Computed values

compound; space group; system; functional; remark; energy of substitution [eV]
Ti3Ta2NbRu6; P4mm; Mo substituting for Ta (site 2 of 2), 1 in 4; PBEsol; -; 1.16
AlWO₄; Cmmm, #65; Sc substitutional on W, 1/4 substitution; LDA; doubtful: it includes the strain energy of another functional's geometry; -3.07
Mg3ZnO4; C2/c; Na substituting for Mg (site 2 of 2), 1 in 12; r2SCAN; -; 4.31
Y3Cu4Si4; C2/m; Co substituting for Cu, 1 in 12; HSE06; doubtful; -0.20
GaPdY₂; P4/mmm, #123; Al substitutional on Ga, 1/8 substitution; r2SCAN; -; 0.46
MoNbB₂; Amm2, #38; vanadium substitutional on Nb, 1/7 substitution; LDA; doubtful: it includes the strain energy of another functional's geometry; 0.08
Sc2Hf3NbN6; C2/m; S substituting for N (site 1 of 2), 1 in 18; HSE06; -; 2.44
V₂TaZrGe₂; P4mm, #99; Hf substitutional on Zr, 1/4 substitution; MACE-MPA-0 (machine-learned potential); -; 0.16
Pd₂₅Ge₉; P3̄, #147; Pt substitutional on Pd (next to 3 Ge and 9 Pd), 1/25 substitution; r2SCAN; -; 0.16
Cs2NbBr2I4; I4/mmm; Bi substituting for Nb, 1 in 4; PBEsol; -; 0.05
Ba2LaHfO6; C2/m; Sc substituting for Hf, 1 in 4; PBEsol; -; 2.96
PtNbSi; Pnma, #62; Ir substitutional on Pt, 1/8 substitution; TM; doubtful: it includes the strain energy of another functional's geometry; -0.21
SnPt₂La₅; Fmmm, #69; K substitutional on La (3-fold site), 1/20 substitution; HSE06; doubtful: it includes the strain energy of another functional's geometry; 1.63
PdNiGe; P4/nmm; Mn substituting for Ni, 1 in 8; r2SCAN; -; 0.88
VTi₂CN₂; I4/mmm, #139; Ni substitutional on vanadium, 1/5 substitution; PBEsol; -; 3.43
NbHf₂C₃; P3̄m1, #164; Zr substitutional on Nb, 1/4 substitution; rev-vdW-DF2; doubtful: it includes the strain energy of another functional's geometry; -0.64